Calculated properties

Within HSE06 hybrid DFT, the (010) surface plane of TlNa2As (P2_1/m, #11) (9.1 Å thick) is found to have a calculated band gap of 0.69 eV.